Calculated properties

- gas-phase dissociation Ni(CO)3(py) → Ni(CO)3 + pyridine, py: pyridine: B2GP-PLYP-D3(BJ)//ωB97X-D3(BJ) (remark: not checked against measurements) bond strength (BDE, 0 K) 1.27 eV
- gas-phase dissociation BMeF → BF + CH3: PBE0-D3(BJ)//ωB97X-D3(BJ) (remark: not checked against measurements) bond strength (BDE, 0 K) 2.40 eV